Computed values

PBEsol gives monoclinic AgCNS (at 16 GPa) a lowest optical phonon at the zone centre (negative if imaginary) of 19.98 cm⁻¹, a mean electronic relative permittivity of 7.621 and a long-wavelength refractive index (mean over directions) of 2.761.

r²SCAN+D3(BJ) predicts that trigonal WNbSSe3 (P3m1, No. 156) (+1.6% biaxial strain in the (0001) plane, other dimensions held) has a lowest optical phonon at the zone centre (negative if imaginary) of 21.53 cm⁻¹.

LDA predicts that rhombohedral VAg3SSe3 (R3m, No. 160) has a lowest optical phonon at the zone centre (negative if imaginary) of 29.45 cm⁻¹.

PBEsol predicts that B1 indium(III) nitride (+2.25% shear strain between [110] and [001]) has a lowest optical phonon at the zone centre (negative if imaginary) of 272.9 cm⁻¹.

rev-vdW-DF2 gives Ca2Ga2Se5 (P-3m1) a lowest optical phonon at the zone centre (negative if imaginary) of 32.70 cm⁻¹.

r²SCAN gives LiHgBiF6 (P3) a lowest optical phonon at the zone centre (negative if imaginary) of 50.42 cm⁻¹, a mean electronic relative permittivity of 3.193, a long-wavelength refractive index (mean over directions) of 1.787 and a birefringence (extraordinary less ordinary index) of 0.041.

PBEsol predicts that Ta2Ti3Ge (R-3m) has a lowest optical phonon at the zone centre (negative if imaginary) of 46.78 cm⁻¹.

PET-OMat-S (machine-learned potential) predicts that cubic RuMnHf2 (Fm-3m, No. 225) (on the lattice of Ta2MnRu) has a lowest optical phonon at the zone centre (negative if imaginary) of 173.1 cm⁻¹.

PET-MAD-S 1.6+D3(BJ) (machine-learned potential) predicts that 3R-molybdenum diselenide (+1.5% uniaxial strain along [1-100], other dimensions held) has a lowest optical phonon at the zone centre (negative if imaginary) of 156.8 cm⁻¹.

MACE-MPA-0 (machine-learned potential) predicts that tetragonal Al5Ir4Ta (P4/mmm, No. 123) has a lowest optical phonon at the zone centre (negative if imaginary) of 59.45 cm⁻¹.

PBEsol predicts that InAl2P2As (I-4m2) has a lowest optical phonon at the zone centre (negative if imaginary) of 77.34 cm⁻¹, a mean electronic relative permittivity of 9.573 and a long-wavelength refractive index (mean over directions) of 3.094.

r²SCAN gives tetragonal InBa2O3F (P4/nmm, No. 129) a lowest optical phonon at the zone centre (negative if imaginary) of 41.69 cm⁻¹.

PET-MAD-S 1.6 (machine-learned potential) predicts that orthorhombic ScGe (scandium monogermanide) (Cmcm, No. 63) (+1.6% biaxial strain in the (001) plane) has a lowest optical phonon at the zone centre (negative if imaginary) of 108.7 cm⁻¹.

PBEsol gives orthorhombic AlBN2 (Pmn21, No. 31) (at 8 GPa) a lowest optical phonon at the zone centre (negative if imaginary) of 280.3 cm⁻¹, a mean lattice thermal conductivity at 300 K of 103.6 W/(m K) and a mean lattice thermal conductivity at 300 K with a single isotope of each element of 106.2 W/(m K).

r²SCAN gives orthorhombic CuTiB (Cmcm, No. 63) (-2.25% biaxial strain in the (001) plane) a lowest optical phonon at the zone centre (negative if imaginary) of 192.6 cm⁻¹.

PBEsol gives La2CrMoO8 (C2) (+2% uniaxial strain along [001]) a lowest optical phonon at the zone centre (negative if imaginary) of 34.42 cm⁻¹.

PET-OMat-S+D3(BJ) (machine-learned potential) predicts that orthorhombic Ga5P2As3 (Imm2, No. 44) has a lowest optical phonon at the zone centre (negative if imaginary) of 63.87 cm⁻¹, a mean lattice thermal conductivity at 300 K of 28.27 W/(m K) and a mean lattice thermal conductivity at 300 K with a single isotope of each element of 28.75 W/(m K).

r²SCAN predicts that monoclinic Pt10RhIr (C2/m, No. 12) (+4.5% biaxial strain in the (001) plane) has a lowest optical phonon at the zone centre (negative if imaginary) of 66.29 cm⁻¹.

PBEsol predicts that orthorhombic BiCa2Sb2 (Immm, No. 71) (-1.2% biaxial strain in the (100) plane) has a lowest optical phonon at the zone centre (negative if imaginary) of 45.59 cm⁻¹.

MEAM (force field) gives cubic NiMn2Cr (Fm-3m, No. 225) (+2.4% biaxial strain in the (001) plane) a lowest optical phonon at the zone centre (negative if imaginary) of 134.9 cm⁻¹.

LDA gives tetragonal KCl2F (P4/mmm, No. 123) a lowest optical phonon at the zone centre (negative if imaginary) of 60.76 cm⁻¹, a mean electronic relative permittivity of 3.383, a long-wavelength refractive index (mean over directions) of 1.839 and a birefringence (extraordinary less ordinary index) of 0.871.

PBEsol predicts that rhombohedral BiScSr2O6 (R-3, No. 148) has a lowest optical phonon at the zone centre (negative if imaginary) of -41.32 cm⁻¹, a mean electronic relative permittivity of 4.913, a long-wavelength refractive index (mean over directions) of 2.216 and a birefringence (extraordinary less ordinary index) of -0.023.

PBEsol predicts that B6AsP3Sb2 (P1) has a lowest optical phonon at the zone centre (negative if imaginary) of 126.4 cm⁻¹.

HSE12s predicts that cubic IrRuMnNb (F-43m, No. 216) has a lowest optical phonon at the zone centre (negative if imaginary) of 188.3 cm⁻¹.

PET-OMat-S (machine-learned potential) gives rhombohedral GaCoBa2 (R3m, No. 160) (-0.5% uniaxial strain along [11-20]) a lowest optical phonon at the zone centre (negative if imaginary) of 41.95 cm⁻¹.

PET-OMAD-S (machine-learned potential) predicts that tetragonal ZnAgAu2 (P4/mmm, No. 123) has a lowest optical phonon at the zone centre (negative if imaginary) of 61.57 cm⁻¹.

r²SCAN predicts that orthorhombic ZrBiCuS4 (Imma, No. 74) (at 0.5 GPa) has a lowest optical phonon at the zone centre (negative if imaginary) of 40.23 cm⁻¹.

PBEsol gives PtSb2 (Fm-3m) a lowest optical phonon at the zone centre (negative if imaginary) of 112.5 cm⁻¹.

PET-OMAD-S (machine-learned potential) predicts that Ta2NbAsP2 (Amm2) has a lowest optical phonon at the zone centre (negative if imaginary) of 126.4 cm⁻¹.

MACE-MPA-0 (machine-learned potential) predicts that orthorhombic MoTi3Si2 (Fmm2, No. 42) (+2% uniaxial strain along [010]) has a lowest optical phonon at the zone centre (negative if imaginary) of 104.2 cm⁻¹.

HSE06 predicts that monoclinic TaLaBa2O6 (C2/m, No. 12) has a lowest optical phonon at the zone centre (negative if imaginary) of 59.22 cm⁻¹.

r²SCAN+rVV10 predicts that monoclinic Sn2TiSe6 (C2/m, No. 12) (-3% biaxial strain in the (001) plane, other dimensions held) has a lowest optical phonon at the zone centre (negative if imaginary) of -96.66 cm⁻¹.